Calculated properties

| Compound | Symmetry | Theory | Result |
|---|---|---|---|
| B10Mg4Mn | P6/mmm, no. 191 | r²SCAN | worst-axis ρ0λ 71.3 ×10⁻¹⁶ Ω m² |
| Ca3PtZn2 | Pnma, no. 62 | r²SCAN | worst-axis ρ0λ 35.6 ×10⁻¹⁶ Ω m² |
| PdRu5V4 | P4/mmm, no. 123 | r²SCAN | worst-axis ρ0λ 41.8 ×10⁻¹⁶ Ω m²; degree of transport spin polarisation 4 % |
| La2NiIn | P4/mmm | r²SCAN | worst-axis ρ0λ 17.8 ×10⁻¹⁶ Ω m² |
| AuMn2Pd5 | Pbam, no. 55 | r²SCAN | worst-axis ρ0λ 12.4 ×10⁻¹⁶ Ω m²; degree of transport spin polarisation 37 % |
| Zr2FeCo | P4/mmm | r²SCAN | worst-axis ρ0λ 13.1 ×10⁻¹⁶ Ω m²; degree of transport spin polarisation 47 % |
| Co2ScTiZr2 | Ibam, no. 72 | r²SCAN | worst-axis ρ0λ 15.9 ×10⁻¹⁶ Ω m² |
| Sc5Zn3 | P4/mmm | r²SCAN | worst-axis ρ0λ 151 ×10⁻¹⁶ Ω m² |
| AlNiRuSc | Pmmm, no. 47 | r²SCAN | worst-axis ρ0λ 32.9 ×10⁻¹⁶ Ω m² |
| FeMn2NZn | P4/mmm, no. 123 | r²SCAN | worst-axis ρ0λ 50.8 ×10⁻¹⁶ Ω m² |
| Cu2SnY2 | P4/mbm, no. 127 | r²SCAN | worst-axis ρ0λ 28.8 ×10⁻¹⁶ Ω m² |
| BiRh2Sn | Pmc21, no. 26 | r²SCAN | worst-axis ρ0λ 55.6 ×10⁻¹⁶ Ω m² |
| Cr2Rh3Ir4 | C2/m | r²SCAN | worst-axis ρ0λ 15.6 ×10⁻¹⁶ Ω m² |
| LaCoAl6 | P4/mmm | r²SCAN | worst-axis ρ0λ 22.2 ×10⁻¹⁶ Ω m² |
| Ge5Pt3Sr2 | Ibam, no. 72 | r²SCAN | worst-axis ρ0λ 26.1 ×10⁻¹⁶ Ω m² |
| Al3Mn4Ti | P4/mmm, no. 123 | r²SCAN | worst-axis ρ0λ 24.9 ×10⁻¹⁶ Ω m²; degree of transport spin polarisation 48 % |
| Ga4MoTi3 | Pmn21, no. 31 | r²SCAN | worst-axis ρ0λ 25.3 ×10⁻¹⁶ Ω m² |
| BaCa3Au2 | C2/m | r²SCAN | worst-axis ρ0λ 33.3 ×10⁻¹⁶ Ω m² |
| Hf8Zr3 | R-3m | r²SCAN | worst-axis ρ0λ 9.63 ×10⁻¹⁶ Ω m² |
| BaIrRhSb2 | I-4m2, no. 119 | r2SCAN+rVV10 | worst-axis ρ0λ 19.5 ×10⁻¹⁶ Ω m² |
| Ag6AuMg5 | Immm, no. 71 | r²SCAN | worst-axis ρ0λ 13.1 ×10⁻¹⁶ Ω m² |
| Cr4SbSe8 | R-3m, no. 166 | r²SCAN | worst-axis ρ0λ 139 ×10⁻¹⁶ Ω m²; degree of transport spin polarisation 90 % |
| AgO3Rh | R-3, no. 148 | r²SCAN | worst-axis ρ0λ 58.2 ×10⁻¹⁶ Ω m² |
| ZrIrZn11 | C2/m | r²SCAN | worst-axis ρ0λ 20.4 ×10⁻¹⁶ Ω m² |
| NSbSc2 | P4/nmm, no. 129 | r²SCAN | worst-axis ρ0λ 105 ×10⁻¹⁶ Ω m² |
| HfPd9Cu2 | P4/mmm | r²SCAN | worst-axis ρ0λ 14.3 ×10⁻¹⁶ Ω m² |
| LaPd2Al8 | C2/m | r²SCAN | worst-axis ρ0λ 28.3 ×10⁻¹⁶ Ω m² |
| Cs2Li2Te4V | C222, no. 21 | r2SCAN+rVV10 | worst-axis ρ0λ 528 ×10⁻¹⁶ Ω m²; degree of transport spin polarisation 100 % |
| La3Pd7Sb4 | C2/m, no. 12 | r²SCAN | worst-axis ρ0λ 46.1 ×10⁻¹⁶ Ω m² |
| Y5Ag2Si2 | Cmce | r²SCAN | worst-axis ρ0λ 58.5 ×10⁻¹⁶ Ω m² |
| BaRh2GeAs | I4mm | r²SCAN | worst-axis ρ0λ 33.9 ×10⁻¹⁶ Ω m² |
| LaNi2SbSn | P4/nmm, no. 129 | r²SCAN | worst-axis ρ0λ 20.9 ×10⁻¹⁶ Ω m² |